Computed values

Task: estimate the r2SCAN+U+rVV10 result for NiW2O7 [P-1, No. 2].
Answer: magnetic moment 0.00 μB per atom